{"compound": "CuAu-ordered GaAlAs2", "space_group": "P-4m2", "system": "Ni on Al's site, an ordered alloy", "method": "HSE06", "distance between Ni and its nearest neighbor As in the 0 charge state [Å]": 2.37, "Ni dopant offset from the lattice site at q = 0 [Å]": 0.07, "distance between Ni and its nearest neighbor As in the -1 charge state [Å]": 2.39, "Ni dopant offset from the lattice site at q = -1 [Å]": 0.11, "distance between Ni and its nearest neighbor As in the -2 charge state [Å]": 2.37, "Ni dopant offset from the lattice site at q = -2 [Å]": 0.07}